* Ba<sub>2</sub>Pt<sub>3</sub>AgSn<sub>4</sub> (P-4m2, No. 115): MS-PBEl V/N 24 Å^3/atom